First-principles data

Crystal & Symmetry & System & Theory & Result \\
\hline
Zn$_4$Cd$_2$Se$_4$STe & P1, no. 1 & in the unit cell of Mg$_2$Zn$_4$Se$_4$STe & DFT-r2SCAN & softest optical mode frequency at q = 0 (negative if unstable) 42.66 cm-1; mean high-frequency relative permittivity 6.402; zero-frequency electronic refractive index (directional average) 2.530 \\
CoLuH$_6$ & R-3m, no. 166 & - & DFT-r2SCAN & softest optical mode frequency at q = 0 (negative if unstable) 73.16 cm-1; mean high-frequency relative permittivity 7.336; zero-frequency electronic refractive index (directional average) 2.709; extraordinary minus ordinary refractive index 0.136 \\
ZnY$_2$Mg & Fm-3m, no. 225 & - & DFT-PBEsol & softest optical mode frequency at q = 0 (negative if unstable) 103.1 cm-1; electron-phonon coupling parameter 0.562; average distance an electron travels between collisions at 300 K 1.913 nm \\
Nb$_2$SnSrO$_8$ & C2/m, no. 12 & - & DFT-HSE06 & softest optical mode frequency at q = 0 (negative if unstable) 76.05 cm-1 \\